DFT results

compound	symmetry	case	functional	remark	cell spin magnetic moment [Bohr magnetons]	maximum local spin moment [Bohr magnetons]
BaLa2O4	Cmcm	P atom occupying an O lattice site (next to 2 Ba and 2 La), 12.5% P doping	DFT (LDA)	doubtful	0.141	0.048
Sc2Zn3O6	R3m	neutral Zn vacancy (site 3 of 3), supercell of 44 atoms	DFT (r2SCAN)	-	2	0.398